Calculated properties

When the point defect Br_Cl in monoclinic WGdO4Cl (No. 12) (1 in 4) is calculated with HISS, the calculated largest energy gap near the Fermi level is 4.648 eV, the calculated HOMO-LUMO gap is 4.648 eV, the net magnetic moment of the simulation cell (spin only) is 28 μB and the largest local magnetic moment (spin contribution) is 6.940 μB.
We ran HSE06 hybrid DFT on the neutral point defect As_In in rhombohedral Ga4In3As7 (No. 146) (28-atom cell) and found that its calculated largest energy gap near the Fermi level is 0.504 eV and its calculated HOMO-LUMO gap is 0.504 eV.
We ran r2SCAN+D3(BJ)+SOC on Sb substituting for Te (3-fold site) in BaYAgTe3 (Cmcm) (1 in 18) and found that its calculated largest energy gap near the Fermi level is 0.744 eV and its calculated HOMO-LUMO gap is 0.000 eV.
When K2OsO2Cl4 (I4/mmm) is calculated with HSE06 hybrid DFT, the calculated largest energy gap near the Fermi level is 3.456 eV and the calculated HOMO-LUMO gap is 3.456 eV.
When monoclinic CrCaF5 (No. 15) is calculated with PBEsol0, the calculated largest energy gap near the Fermi level is 5.311 eV, the calculated HOMO-LUMO gap is 5.311 eV and the largest local magnetic moment (spin contribution) is 2.547 μB.
We ran HSE06 hybrid DFT on the point defect Se_Cl in triclinic TlThTe2Cl (No. 2) (1 in 6) and found that its calculated largest energy gap near the Fermi level is 1.515 eV and its calculated HOMO-LUMO gap is 0.000 eV.
When beta-Si3N4 is calculated with DD-r2SCANH, the calculated largest energy gap near the Fermi level is 6.863 eV and the calculated HOMO-LUMO gap is 6.863 eV. In experiments on Si3N4 (amorphous), the band gap is 5.0 eV (approximate value).
We ran PBE0 on chalcopyrite CuBSe2 and found that its calculated largest energy gap near the Fermi level is 3.068 eV and its calculated HOMO-LUMO gap is 3.068 eV.
When Zn substituting for Al in AlB2N3 (P63mc) (25% Zn) is calculated with MS0, the calculated largest energy gap near the Fermi level is 3.196 eV and the calculated HOMO-LUMO gap is 0.000 eV.
When As substituting for Te (site 1 of 2) in Zn8S3Se3Te2 (P3m1) (1 in 6) is calculated with DD-RSH-CAM, the calculated largest energy gap near the Fermi level is 1.259 eV and the calculated HOMO-LUMO gap is 0.000 eV.
When Sn substituting for Hg in stannite Cu2HgGeS4 (I-42m) (1 in 4) is calculated with CAM-B3LYP, the calculated largest energy gap near the Fermi level is 2.852 eV and the calculated HOMO-LUMO gap is 2.852 eV. In the lab, undoped Cu2HgGeS4 (high-temperature orthorhombic, Pmn21) shows a band gap of 1.6 eV.
When the point defect As_S (next to 4 Cd) in tetragonal ZnCd4S5 (No. 82) (1 in 15) is calculated with LAK, the calculated largest energy gap near the Fermi level is 1.075 eV and the calculated HOMO-LUMO gap is 0.398 eV.
We ran DD-r2SCANH on the neutral point defect Ir_Ge in orthorhombic IrCuGeS4 (No. 74) (28-atom cell) and found that its calculated largest energy gap near the Fermi level is 1.233 eV and its calculated HOMO-LUMO gap is 0.000 eV.
When the point defect Bi_Sn in rhombohedral SnIn2ZnO6 (No. 146) (1 in 7) is calculated with DD-r2SCANH, the calculated largest energy gap near the Fermi level is 1.488 eV and the largest local magnetic moment (spin contribution) is 0.141 μB.
We ran DD-r2SCANH on rhombohedral RhCs3F6 (No. 148) and found that its calculated largest energy gap near the Fermi level is 7.683 eV and its calculated HOMO-LUMO gap is 7.683 eV.
We ran HSE06 hybrid DFT on the point defect N_O (next to 3 Li and 3 Nb) in cubic NbLi3O4 (No. 217) (1 in 16) and found that its calculated largest energy gap near the Fermi level is 2.517 eV, its calculated HOMO-LUMO gap is 2.179 eV, its net magnetic moment of the simulation cell (spin only) is 1 μB and its largest local magnetic moment (spin contribution) is 0.526 μB.